Computed values

[spin-polarized r2SCAN+rVV10 on geometries relaxed without spin] wurtzite Al0.67Sc0.33N(0001) film sandwiched between two Pt(111) electrodes under short-circuit boundary conditions, 8 cation planes thick, ordered alloy with zigzag chains of the rarer cation, fcc Pt strained to fit the film, abrupt single-domain model, with 1/3 N removed and 1/3 O added for each outermost cation at its top interface, polarized toward the top interface (remark: the same calculation in HSE06 missed its lab check): electron barrier height for polarization directed away from the interface = 1.80 eV, n-type Schottky barrier with polarisation pointing towards the interface = 1.46 eV, Schottky barrier for holes Φ_Bp (P away from the contact) = 1.42 eV, p-type SBH (polarization into the interface) = 1.76 eV
[HSE06 on r2SCAN geometries] cubic silicon (Fd-3m), interstitial tungsten atom at a pure-edge Lomer dislocation, Burgers vector 1/2⟨110⟩, line along ⟨110⟩, glide plane (001), core structure: 5/7 ring, one defect per 15.4 Å of line (remark: not checked against measurements; the crystal between the cell's cores is strongly sheared): lowest-formation-energy charge state in the dislocation core, E_F at midgap = 0.00 e, thermodynamically stable defect charge state in bulk, midgap Fermi level = 0.00 e, (+1/0) transition level above the bulk valence band maximum for the defect in bulk material = 0.37 eV
[r2SCAN+rVV10 + spin-orbit coupling] an adatom of O on free-standing monolayer GeS (puckered) (remark: the same atoms are lower as another defect; one charge is never the lowest in HSE06 (negative U); an unsure charge correction; such values missed their lab check): (+1/+2) CTL above the VBM = -0.53 eV, (+1/+2) CTL below the CBM = 2.49 eV, (+2/+1) transition level referenced to vacuum = -5.87 eV
[r2SCAN+rVV10] pseudomorphic Fe on fcc Co(110), 2 monolayers: Φ = 3.86 eV, closest film–substrate contact to Co, first film layer = 2.53 Å, q_Bader per atom (first layer) = 0.05 e, unsigned Hirshfeld spin moment per atom in the outermost layer = 3.20 Bohr magnetons, d-band center of the top layer relative to the Fermi level = -1.50 eV
[r2SCAN on HSE06 geometries] α-quartz silica, nitrogen–hydrogen defect pair (N_O–H_i), charge -1, spin 1/2, about C1 symmetry, nucleus: Si with 4 O at 1.59 to 1.62 Å, 3.85 Å from the atom with the most spin (remark: this charge is never the stable one; the isotropic part lacks core polarization): isotropic ²⁹Si hyperfine parameter A_iso = -56.1 MHz, anisotropic part b of the silicon-29 hyperfine interaction (where A∥ = a + 2b) = -2.12 MHz
[scalar-relativistic CCSD(T)] single gas-phase pair of neutral H and Ta atoms, lowest electronic state found, spin-unrestricted (remark: unlike r2SCAN's): number of unpaired electrons (n_α − n_β) at r = 1.4 Å = 2
[PBEsol with a finer k-mesh on r2SCAN+rVV10 geometries] FE Hf0.5Zr0.5O2(001) (Pca2_1) between Co-terminated CoSi2(001) plates with no voltage across them, 8 cation planes thick, ordered alloy, fluorite-type CoSi2 strained to fit the film, abrupt single-domain model, polarization counted from cubic fluorite (remark: the same calculation in r2SCAN+rVV10 missed its lab check; the electrode is strained by up to 5.1%; includes any change in the interface's bonding): electron barrier change ΔΦ_n upon polarization switching (away from the electrode minus toward it) = -1.04 eV
[GGA-PBEsol] the 180° domain wall on (010) in polar orthorhombic (Pca21) HfO2, with the tetragonal pattern reversed and the polar layers shifted by half a cell, at +1% biaxial strain across the polar axis (remark: not checked against measurements; the cell's two walls differ): domain wall energy = 354.6 mJ/m², barrier to translate the whole wall by one step with each O remaining in its original cation tetrahedron = 553.1 mJ/m²
[optB88-vdW//rev-vdW-DF2] WC-type ruthenium carbide (remark: not checked against measurements; has imaginary modes): formation energy = 0.62 eV per atom
[GGA-PBEsol] polar orthorhombic (Pca21) HfO2 with Sc on 12.5% of the cation sites and Nb on 12.5% of the cation sites, stress-free, one quasi-random Hf24Sc4Nb4O64 cell, single domain, axis 1 the long one and 3 along the polarization as counted from fluorite (remark: not checked against measurements): elastic constant C11 = 360 GPa, elastic constant C22 = 382 GPa, elastic constant C33 = 375 GPa, elastic constant C23 = 124 GPa, elastic constant C13 = 104 GPa, elastic constant C12 = 137 GPa
[GGA-PBEsol] fcc copper, niobium on a lattice site (Nb_Cu) (remark: this method missed its lab check): relaxation volume = 7.7 Å^3, strain derivative of the formation energy under tensile biaxial strain in the (111) plane = -104 meV/%, strain coefficient of the formation energy for uniaxial stress along [100], tension positive = -14 meV/%
[B3LYP-D4/C-PCM] the aqueous cleavage of the Si-N bond of Si(OH)3-NH2 (a cluster model of silicon nitride) by water (helped by HF), 3 further explicit waters, etchant at 1 mol/L, associative path (remark: this method missed its lab check; another path, with a much lower barrier, may be taken instead; ωB97M-V's Si-N barriers are far below those from measured etch rates): Gibbs free energy increase at 25 °C between the two points that define the ωB97M-V barrier = 11.9 kJ/mol